With LDA, we obtain for Cu8GaGeSi in Imm2 (remark: doubtful: it includes the strain energy of another functional's geometry) a formation energy referenced to the Immm phases of Cu8GaGe2 and Cu8GaSi2 of -0.223 meV per atom.